Relaxed structures from a DFT study of Pd on Ti's site in TiO2 (P42/mnm)

They can include metastable forms, forms that only their symmetry keeps from distorting, and reference structures, such as a clean host or a free molecule. Many lattices were held, and may come from another functional. Learned potentials proposed many of the starting structures, and made any amorphous part.

A supercell with the defect (96 O, 1 Pd and 47 Ti atoms, charge +2, net moment 2 μB), relaxed in HSE06:
144
Lattice="0 9.1924 8.8595 9.1924 0 -8.8595 0 9.1924 -8.8595" pbc="T T T"
Pd 9.187 9.19 -17.701
O 7.791 7.788 -14.742
Ti 9.144 9.145 -14.732
Ti 6.948 6.878 -13.293
O 8.301 10.088 -13.286
Ti 9.161 13.774 -11.85
Ti 9.162 4.533 -11.837
O 7.78 7.781 -11.81
Ti 4.554 9.148 -11.848
O 6.001 10.603 -11.813
O 7.785 12.389 -11.807
Ti 6.9 6.934 -10.376
Ti 6.878 11.486 -10.395
O 8.296 5.489 -10.331
O 5.489 8.297 -10.333
O 3.703 10.095 -10.328
O 8.298 10.089 -10.346
O 5.483 12.898 -10.339
O 8.293 14.684 -10.331
O 7.788 3.181 -8.867
O 3.179 7.79 -8.867
O 7.788 7.791 -8.859
Ti 9.186 9.189 -8.945
Ti 4.627 9.256 -8.891
O 6 10.605 -8.861
O 3.181 12.376 -8.853
O 7.788 12.391 -8.859
Ti 9.175 13.827 -8.889
O 6.017 15.213 -8.852
Ti 4.616 4.619 -8.775
O 5.991 5.994 -8.848
O 1.387 10.583 -8.837
O 7.796 16.991 -8.839
O 8.299 0.897 -7.352
Ti 6.942 2.324 -7.439
O 5.488 3.706 -7.374
O 3.704 5.489 -7.373
O 8.295 5.493 -7.384
Ti 2.321 6.943 -7.439
Ti 6.905 6.878 -7.425
O 0.895 8.3 -7.353
O 5.491 8.297 -7.38
O 3.705 10.085 -7.376
O 8.295 10.092 -7.411
Ti 2.244 11.443 -7.354
Ti 6.928 11.545 -7.422
O 5.485 12.898 -7.391
O 8.299 14.676 -7.374
Ti 6.834 16.045 -7.398
Ti 4.607 9.168 -5.95
Ti 4.594 13.786 -5.964
O 6.001 1.4 -5.899
O 3.194 3.19 -5.88
O 7.787 3.187 -5.907
Ti 4.578 4.578 -5.868
O 1.399 6.001 -5.899
O 6.008 6.006 -5.884
O 3.187 7.788 -5.906
O 7.794 7.793 -5.909
O 1.41 10.601 -5.891
O 5.997 10.599 -5.901
O 3.197 12.387 -5.899
O 7.779 12.381 -5.907
O 5.996 15.186 -5.901
Ti 2.338 2.304 -4.474
Ti 6.863 2.275 -4.473
Ti 2.272 6.86 -4.474
Ti 6.904 6.89 -4.499
O 8.293 10.093 -4.48
Ti 6.844 11.463 -4.478
O 5.489 3.707 -4.425
O 3.706 5.489 -4.426
O 8.296 5.507 -4.419
O 0.895 8.302 -4.425
O 5.504 8.298 -4.421
O 3.706 10.092 -4.42
Ti 2.351 11.484 -4.446
O 0.892 12.905 -4.424
O 5.491 12.895 -4.428
O 3.702 14.685 -4.43
O 8.29 14.674 -4.42
O 5.476 17.487 -4.424
Ti 9.191 9.191 -3.189
O 3.172 3.174 -2.954
O 1.41 6.002 -2.954
Ti 4.576 9.155 -2.979
Ti 0.068 9.261 -2.98
Ti 4.627 13.822 -3.031
Ti 4.647 4.648 -2.947
O 6.009 6.013 -2.949
O 3.194 7.787 -2.948
O 7.839 7.842 -2.88
O 1.406 10.603 -2.947
O 6.022 10.589 -2.941
O 3.201 12.398 -2.949
O 7.798 12.363 -2.929
O 1.394 15.216 -2.94
O 5.991 15.186 -2.943
O 3.171 16.991 -2.93
Ti 2.307 2.312 -1.526
O 0.898 3.706 -1.471
O 3.703 5.485 -1.48
Ti 2.288 6.877 -1.534
Ti 6.881 6.917 -1.483
O 0.894 8.301 -1.486
O 5.488 8.298 -1.474
O 3.711 10.096 -1.474
O 8.295 10.085 -1.459
Ti 2.319 11.577 -1.487
Ti 6.745 11.614 -1.501
O 0.904 12.905 -1.474
O 5.468 12.912 -1.475
O 3.718 14.663 -1.475
Ti 2.422 15.943 -1.502
O 0.89 17.489 -1.459
Ti 4.521 4.524 -0.028
Ti 0.029 4.658 -0.039
O 1.41 6.002 -0.001
O 3.196 7.79 0.001
Ti 4.575 9.232 -0.036
O 1.403 10.599 -0.001
O 6.011 10.598 -0.004
O 3.194 12.391 0.007
O 1.402 15.207 -0.005
Ti 2.351 6.93 1.438
O 0.898 8.297 1.447
Ti 2.265 11.45 1.432
O 0.895 3.703 1.486
O 3.704 5.486 1.47
O 5.486 8.296 1.49
O 3.702 10.092 1.476
O 0.9 12.895 1.481
Ti 0.005 9.198 2.804
Ti 0.019 4.566 2.925
Ti 4.632 9.177 2.926
O 1.4 10.591 2.946
Ti 0.025 13.776 2.914
O 1.406 5.999 2.957
O 3.187 7.78 2.952
Ti 2.274 6.847 4.38
O 0.9 8.294 4.379
O 3.681 10.082 4.44
O 0.887 12.875 4.437
O 1.354 10.547 5.982
